Calculated properties

HSE06+D3 predicts that a two-dimensional crystal of copper(III) fluoride (#12) (2-layer slab) has a calculated VBM–CBM gap of 3.64 eV.
AM05 predicts that a ruthenium-on-indium substitution (Ru_In) in indium bismuthide (#129) (substituted fraction x = 1/16) (remark: doubtful: it includes the strain energy of another functional's geometry) has a ΔE_sub of 1.27 eV.
r2SCAN predicts that a neutral calcium-site vacancy (V_Ca) in Ca2Au4AgGa3 (#115) (30-atom cell, μi = μi(pure element)) has a formation energy of 3.18 eV.
r2SCAN+SOC predicts that a tungsten-on-hafnium substitution (W_Hf) in hexagonal hafnium diboride (substituted fraction x = 1/8) has a ΔE_sub of 2.93 eV.
HISS gives a (10-10)-oriented surface of Ti3Rh4Au (#166) (3.8 Å thick layer) a calculated VBM–CBM gap of 0.00 eV.
r2SCAN predicts that Lu substituting for Sn in α-Sn (Fd-3m) (6.25% Lu) has a D(E) averaged from about 0.4 eV below to about 0.4 eV above EF of 0.338 states/eV per atom.
r2SCAN gives neutral antisite scandium on the indium sublattice (Sc_In) (13-fold site) in SrSc2In3 (#123) (24-atom cell, μi = μi(pure element)) a formation energy of 1.51 eV.
PBEsol predicts that ordered ZnSn0.25Ge0.75N2 (#1) has a conduction-band effective mass of 0.15 m0.